DFT results

VWN2 (P4/mmm) was studied in DFT-PBE, where its net magnetic moment μ equals 0.20 μB per atom.